Simulation summary

crystal & space group & system & theory & E$_{vac}$ − E$_{F}$ [eV] \\
\hline
CoTcSc$_{2}$(111) & Fm$\bar{3}$m & - & r2SCAN+rVV10 & 3.01 \\
Sc$_{6}$AsSe$_{5}$(10$\bar{1}$) & C2/m & - & r2SCAN & 3.08 \\
MgSi(101) & P2$_{1}$/m & - & r2SCAN & 3.16 \\
PaB$_{12}$(11$\bar{2}$1) & P6$_{3}$/mmc & - & r2SCAN & 4.54 \\
CuPt$_{2}$Ba(10$\bar{1}$7) & R$\bar{3}$m & - & r2SCAN & 2.39 \\
CuSc6N4 & I4/mmm & (114) surface & r2SCAN & 2.78 \\
ScTe & Fm-3m & (100) surface & r2SCAN+rVV10 & 3.53 \\
YTcRu & Imma & (011) surface & r2SCAN & 2.59 \\
Be$_{2}$Pt$_{2}$Y(116) & I4/mmm & - & LDA & 4.06 \\
Pd5Zn2 & I4/mmm & (001) surface & LDA & 5.35 \\
Ga$_{3}$Lu(10$\bar{1}$1) & P6$_{3}$/mmc & - & r2SCAN & 4.16 \\
SnAlNb$_{6}$(210) & Pm$\bar{3}$ & - & PBEsol & 4.25 \\